Computed values

[a mean-field microkinetic model on RPBE//rev-vdW-DF2 (worse than guessing on published processes)] two-step thermal ALD of molybdenum on Mo(110) (bis(methylbenzene)molybdenum, then (CH3)3CNH2), doses: 10 Pa for 2 s then 100 Pa for 10 s, with 5 s purges (remark: this model missed its lab check; the model has no sink for the precursor's carbon, so any that stays limits growth; no growth of Mo, with solid Mo2C favoured; that may be false, as this functional puts deposition too far uphill): net Mo growth per cycle (200 °C) = 0.00 atoms/nm², net Mo growth per cycle (300 °C) = 0.00 atoms/nm², net Mo growth per cycle (400 °C) = 0.00 atoms/nm²
[a mean-field microkinetic model on optB88-vdW//rev-vdW-DF2 (worse than guessing on published processes)] Mo3Si thermal ALD with alternating MoI4 and Si2H6 pulses, MoI4 first, on Si-terminated Mo3Si(110), doses: 10 Pa for 2 s then 100 Pa for 10 s, with 5 s purges (remark: this model missed its lab check; growth from the precursor alone may be false; some by-products' volatility is assumed; self-limited growth, off the film's composition; the amount may depend on the film's assumed reach): net Mo growth per cycle (200 °C) = 17 atoms/nm², net Si growth per cycle (200 °C) = 33 atoms/nm²
[a mean-field microkinetic model on rev-vdW-DF2 (worse than guessing on published processes)] thermal ABC-type ALD of MoSi2 (A = MoCl4, B = Si2Cl6, C = H2) on Si-terminated tetragonal MoSi2(112), doses: 10 Pa for 2 s then 100 Pa for 10 s then 100 Pa for 10 s, with 5 s purges (remark: this model missed its lab check; some by-products' volatility is assumed; no growth of MoSi2; that may be false, as this functional puts deposition too far uphill; not yet steady): net Mo growth per cycle (200 °C) = 0.00 atoms/nm², net Si growth per cycle (200 °C) = 0.00 atoms/nm²